Computed values

| compound | space group | theory | volume [Å^3/atom] |
|---|---|---|---|
| SrMgZnN2 | I4mm | GGA-PBEsol | 15.9 |